Computed values

Q: What does DFT-r2SCAN give for Zr3TiAs2P2 (P3m1)?
A: The average partial charge on zirconium by Bader partitioning is 1.68 e, the average partial charge on titanium by Bader partitioning is 1.49 e, the average partial charge on arsenic by Bader partitioning is -1.44 e and the average partial charge on phosphorus by Bader partitioning is -1.82 e.

Task: estimate the DFT-r2SCAN result for Ca3Mg2Pt3In (Amm2).
Answer: average partial charge on calcium by Bader partitioning 1.37 e, average partial charge on magnesium by Bader partitioning 1.44 e, average partial charge on platinum by Bader partitioning -2.37 e and average partial charge on indium by Bader partitioning 0.10 e

Task: estimate the DFT-r2SCAN result for GeV4Se8 (Imm2).
Answer: average partial charge on germanium by Bader partitioning 0.91 e, average partial charge on vanadium by Bader partitioning 1.36 e and average partial charge on selenium by Bader partitioning -0.79 e

Q: What does DFT-r2SCAN give for Fr3OsF7 (P4/mbm)?
A: The average partial charge on francium by Bader partitioning is 0.94 e, the average partial charge on osmium by Bader partitioning is 2.32 e and the average partial charge on fluorine by Bader partitioning is -0.74 e.